r2SCAN+rVV10 run on SeO2 (selenious anhydride) (space group No. 19), Cl-on-O substitution (1-fold site), 1 out of 16 (remark: doubtful) finished: computed largest energy gap near the Fermi level = 1.612 eV
LDA run on Hf3B2 (space group No. 127) (remark: doubtful: it includes the strain energy of another functional's geometry) finished: formation energy = -0.5 eV atom⁻¹
BEEF-vdW run on Nb8Mo6FeNi (space group No. 69) finished: average DOS within approximately ±0.4 eV of the Fermi level = 0.789 states/eV per atom
PBEsol run on CsRb2MgBr5 (space group No. 71), neutral antisite Rb on the Cs sublattice, 36-atom supercell, referenced to the pure elements finished: energy of formation = 0.3 eV
r2SCAN run on Ba4Ir2O9 (space group No. 164), As-on-O substitution (6-fold site), 1 out of 18 (remark: doubtful: a label or description may not fit the structure that was computed) finished: avg. dopant–NN distance (2 neighbors) = 2.112 angstrom
PBEsol run on Ca3Ag2Zn (space group P4/mmm), (101) surface, 13.8 Å film finished: E_vac − E_F = 3.2 eV
r2SCAN+rVV10 run on InMnVF6 (space group No. 149), neutral interstitial O, 27-atom supercell, referenced to the pure elements (remark: doubtful: the reference from which the result counts may be unsound) finished: energy of formation = -2.2 eV
PBEsol run on Ga3BNAs3 (space group Cm), (010) surface, 5.5 Å film finished: ionization potential = 5.0 eV
r2SCAN run on Ca2Ta2O7 (space group C2/m), (110) surface, 5.4 Å film finished: surface energy = 0.9 J/m^2
HSE06 run on Nb2Ni2GeSi (space group No. 26) finished: computed energy gap = 0.0 eV
EAM (force field) run on Ti2Ni3Cu3 (space group No. 155) finished: lowest Γ-point phonon frequency excluding acoustic modes (imaginary reported as negative) = 56.55 cm-1
M08-HX run on Ca2Ti3PbO10 (space group No. 2) finished: computed energy gap = 7.1 eV